DFT results

* a Ge dangling bond (backed by two Ge and one O) with B in place of the Ge near the interface of Al2O3 on Ge(001), 0.8 Å into the Ge from interface 1, the upper (001) face of Ge against Al2O3: HSE06 hybrid DFT (remark: one site in one model; the defect moves or rebonds away from this site; not checked against measurements) passivation reaction energy (negative if exothermic) exchanging atoms with α-rhombohedral B and Ge (Fermi level at mid-gap of Ge) -0.47 eV